Q: What does PBEsol give for the (11-20) surface of AgMnSe2 [R3m] (5.5 Å film) (remark: not the ground state)?
A: The density of states within about 0.2 eV of the Fermi energy is 0.390 states/eV per atom, the spin polarization around the Fermi energy is 45.69 % and the maximum local spin moment is 3.886 Bohr magnetons.